DFT results

Crystal, Theory, Remark, Result
"amorphous SiO2-Al2O3-CaO (19 mol% Al2O3 and 6 mol% CaO, balance SiO2)", r²SCAN+rVV10, a learned potential made the glass, harmonic phonon specific heat at 500 K 0.974 J/g·K; harmonic phonon specific heat at 600 K 1.04 J/g·K
amorphous (Y2O3)0.122(Al2O3)0.22(SiO2)0.658, r²SCAN+rVV10, a learned potential made the glass, harmonic phonon specific heat at 500 K 0.840 J/g·K; harmonic phonon specific heat at 600 K 0.887 J/g·K
amorphous Si21Se52Te27, r²SCAN+rVV10, a learned potential made the glass, harmonic phonon specific heat at 100 K 0.201 J/g·K; harmonic phonon specific heat at 150 K 0.238 J/g·K; harmonic phonon specific heat at 200 K 0.260 J/g·K; harmonic phonon specific heat at 250 K 0.273 J/g·K; harmonic phonon specific heat at 300 K 0.282 J/g·K; harmonic phonon specific heat at 400 K 0.292 J/g·K
"amorphous Al2O3-SiO2-K2O (36.7 mol% Al2O3 and 7.2 mol% K2O, balance SiO2)", r²SCAN+rVV10, a learned potential made the glass, harmonic phonon specific heat at 100 K 0.279 J/g·K; harmonic phonon specific heat at 150 K 0.433 J/g·K; harmonic phonon specific heat at 200 K 0.562 J/g·K; harmonic phonon specific heat at 250 K 0.670 J/g·K; harmonic phonon specific heat at 300 K 0.758 J/g·K; harmonic phonon specific heat at 400 K 0.888 J/g·K
amorphous ZnO-doped SiO2 (5 mol% ZnO), r²SCAN+rVV10, a learned potential made the glass, harmonic phonon specific heat at 500 K 0.942 J/g·K; harmonic phonon specific heat at 600 K 1.01 J/g·K
amorphous Hf0.67Y0.33OxNy (N/(N+O) = 0.28), r²SCAN+rVV10, a learned potential made the glass, harmonic phonon specific heat at 100 K 0.127 J/g·K; harmonic phonon specific heat at 150 K 0.186 J/g·K; harmonic phonon specific heat at 200 K 0.232 J/g·K; harmonic phonon specific heat at 250 K 0.265 J/g·K; harmonic phonon specific heat at 300 K 0.290 J/g·K; harmonic phonon specific heat at 400 K 0.320 J/g·K
"amorphous Ta2O5-BaO (43.8 mol% BaO, balance Ta2O5)", r²SCAN+rVV10, a learned potential made the glass, harmonic phonon specific heat at 500 K 0.338 J/g·K; harmonic phonon specific heat at 600 K 0.350 J/g·K
"amorphous Al2O3-SiO2-MgO-SrO (25.8 mol% Al2O3, 23.9 mol% MgO and 17.6 mol% SrO, balance SiO2)", r²SCAN+rVV10, a learned potential made the glass, harmonic phonon specific heat at 500 K 0.873 J/g·K; harmonic phonon specific heat at 600 K 0.917 J/g·K
"amorphous Al2O3-BaO-SiO2-ZrO2 (34.2 mol% BaO, 21.9 mol% SiO2 and 6.8 mol% ZrO2, balance Al2O3)", r²SCAN+rVV10, a learned potential made the glass, harmonic phonon specific heat at 100 K 0.213 J/g·K; harmonic phonon specific heat at 150 K 0.314 J/g·K; harmonic phonon specific heat at 200 K 0.398 J/g·K; harmonic phonon specific heat at 250 K 0.465 J/g·K; harmonic phonon specific heat at 300 K 0.519 J/g·K; harmonic phonon specific heat at 400 K 0.595 J/g·K
amorphous Cu70Zr18Si12, r2SCAN, a learned potential made the glass, harmonic phonon specific heat at 100 K 0.241 J/g·K; harmonic phonon specific heat at 150 K 0.305 J/g·K; harmonic phonon specific heat at 200 K 0.336 J/g·K; harmonic phonon specific heat at 250 K 0.353 J/g·K; harmonic phonon specific heat at 300 K 0.363 J/g·K; harmonic phonon specific heat at 400 K 0.374 J/g·K
amorphous Si0.95Ca0.05OxNy (N/(N+O) = 0.52), r²SCAN+rVV10, a learned potential made the glass, harmonic phonon specific heat at 500 K 0.953 J/g·K; harmonic phonon specific heat at 600 K 1.02 J/g·K
amorphous ZrO2-doped Ta2O5 (23 mol% ZrO2), r²SCAN+rVV10, a learned potential made the glass, harmonic phonon specific heat at 500 K 0.362 J/g·K; harmonic phonon specific heat at 600 K 0.375 J/g·K
amorphous Hf0.54Ti0.24Zr0.22O2, r²SCAN+rVV10, a learned potential made the glass, harmonic phonon specific heat at 500 K 0.416 J/g·K; harmonic phonon specific heat at 600 K 0.430 J/g·K
amorphous Fe65B17P13Zr5, r2SCAN, a learned potential made the glass, harmonic phonon specific heat at 100 K 0.238 J/g·K; harmonic phonon specific heat at 150 K 0.335 J/g·K; harmonic phonon specific heat at 200 K 0.394 J/g·K; harmonic phonon specific heat at 250 K 0.432 J/g·K; harmonic phonon specific heat at 300 K 0.457 J/g·K; harmonic phonon specific heat at 400 K 0.486 J/g·K
amorphous Zr0.79Hf0.21O2, r²SCAN+rVV10, a learned potential made the glass, harmonic phonon specific heat at 100 K 0.156 J/g·K; harmonic phonon specific heat at 150 K 0.244 J/g·K; harmonic phonon specific heat at 200 K 0.313 J/g·K; harmonic phonon specific heat at 250 K 0.364 J/g·K; harmonic phonon specific heat at 300 K 0.401 J/g·K; harmonic phonon specific heat at 400 K 0.447 J/g·K
amorphous Fe84P16, r2SCAN, a learned potential made the glass, harmonic phonon specific heat at 500 K 0.463 J/g·K; harmonic phonon specific heat at 600 K 0.469 J/g·K
amorphous Fe72B20W8, r2SCAN, a learned potential made the glass, harmonic phonon specific heat at 500 K 0.412 J/g·K; harmonic phonon specific heat at 600 K 0.419 J/g·K
amorphous Hf70Ta12Zr10La8 oxide, r²SCAN+rVV10, a learned potential made the glass, harmonic phonon specific heat at 500 K 0.338 J/g·K; harmonic phonon specific heat at 600 K 0.349 J/g·K
amorphous Si94Y6 oxynitride with 35% N, r²SCAN+rVV10, a learned potential made the glass, harmonic phonon specific heat at 500 K 0.911 J/g·K; harmonic phonon specific heat at 600 K 0.974 J/g·K
amorphous Hf0.6Zr0.28Si0.12O2, r²SCAN+rVV10, a learned potential made the glass, harmonic phonon specific heat at 100 K 0.132 J/g·K; harmonic phonon specific heat at 150 K 0.201 J/g·K; harmonic phonon specific heat at 200 K 0.256 J/g·K; harmonic phonon specific heat at 250 K 0.297 J/g·K; harmonic phonon specific heat at 300 K 0.328 J/g·K; harmonic phonon specific heat at 400 K 0.368 J/g·K
amorphous C0.7Si0.3 (2.770 g/cc), r²SCAN+rVV10, a learned potential made the glass, harmonic phonon specific heat at 500 K 1.09 J/g·K; harmonic phonon specific heat at 600 K 1.18 J/g·K
"amorphous Ga2O3-SiO2 (26.1 mol% SiO2, balance Ga2O3)", r²SCAN+rVV10, a learned potential made the glass, harmonic phonon specific heat at 500 K 0.626 J/g·K; harmonic phonon specific heat at 600 K 0.652 J/g·K
amorphous P2O5-doped SiO2 (11.1 mol% P2O5), r²SCAN+rVV10, a learned potential made the glass, harmonic phonon specific heat at 100 K 0.262 J/g·K; harmonic phonon specific heat at 150 K 0.410 J/g·K; harmonic phonon specific heat at 200 K 0.535 J/g·K; harmonic phonon specific heat at 250 K 0.641 J/g·K; harmonic phonon specific heat at 300 K 0.730 J/g·K; harmonic phonon specific heat at 400 K 0.869 J/g·K
amorphous Fe39Co31B30, r2SCAN, a learned potential made the glass, harmonic phonon specific heat at 500 K 0.537 J/g·K; harmonic phonon specific heat at 600 K 0.550 J/g·K
amorphous Ti30Nb26Ta24Bi20 oxide, r²SCAN+rVV10, a learned potential made the glass, harmonic phonon specific heat at 100 K 0.163 J/g·K; harmonic phonon specific heat at 150 K 0.239 J/g·K; harmonic phonon specific heat at 200 K 0.297 J/g·K; harmonic phonon specific heat at 250 K 0.341 J/g·K; harmonic phonon specific heat at 300 K 0.373 J/g·K; harmonic phonon specific heat at 400 K 0.416 J/g·K
amorphous In0.77Sn0.23O1.615, r²SCAN+rVV10, a learned potential made the glass, harmonic phonon specific heat at 500 K 0.418 J/g·K; harmonic phonon specific heat at 600 K 0.430 J/g·K
amorphous Ge50Te30Sn15Sb5, r²SCAN+rVV10, a learned potential made the glass, harmonic phonon specific heat at 100 K 0.189 J/g·K; harmonic phonon specific heat at 150 K 0.219 J/g·K; harmonic phonon specific heat at 200 K 0.232 J/g·K; harmonic phonon specific heat at 250 K 0.239 J/g·K; harmonic phonon specific heat at 300 K 0.243 J/g·K; harmonic phonon specific heat at 400 K 0.248 J/g·K
amorphous Sb20Si16Se64, r²SCAN+rVV10, a learned potential made the glass, harmonic phonon specific heat at 100 K 0.209 J/g·K; harmonic phonon specific heat at 150 K 0.248 J/g·K; harmonic phonon specific heat at 200 K 0.270 J/g·K; harmonic phonon specific heat at 250 K 0.283 J/g·K; harmonic phonon specific heat at 300 K 0.292 J/g·K; harmonic phonon specific heat at 400 K 0.301 J/g·K
amorphous Fe74B16Si10, r2SCAN, a learned potential made the glass, harmonic phonon specific heat at 100 K 0.234 J/g·K; harmonic phonon specific heat at 150 K 0.339 J/g·K; harmonic phonon specific heat at 200 K 0.402 J/g·K; harmonic phonon specific heat at 250 K 0.442 J/g·K; harmonic phonon specific heat at 300 K 0.468 J/g·K; harmonic phonon specific heat at 400 K 0.498 J/g·K
"amorphous B2O3-CaO (47.3 mol% CaO, balance B2O3)", r²SCAN+rVV10, a learned potential made the glass, harmonic phonon specific heat at 500 K 1.07 J/g·K; harmonic phonon specific heat at 600 K 1.15 J/g·K
amorphous Hf0.89La0.11OxNy (N/(N+O) = 0.05), r²SCAN+rVV10, a learned potential made the glass, harmonic phonon specific heat at 100 K 0.118 J/g·K; harmonic phonon specific heat at 150 K 0.173 J/g·K; harmonic phonon specific heat at 200 K 0.216 J/g·K; harmonic phonon specific heat at 250 K 0.248 J/g·K; harmonic phonon specific heat at 300 K 0.271 J/g·K; harmonic phonon specific heat at 400 K 0.301 J/g·K
amorphous Fe76B14Zr10, r2SCAN, a learned potential made the glass, harmonic phonon specific heat at 100 K 0.230 J/g·K; harmonic phonon specific heat at 150 K 0.318 J/g·K; harmonic phonon specific heat at 200 K 0.367 J/g·K; harmonic phonon specific heat at 250 K 0.397 J/g·K; harmonic phonon specific heat at 300 K 0.416 J/g·K; harmonic phonon specific heat at 400 K 0.437 J/g·K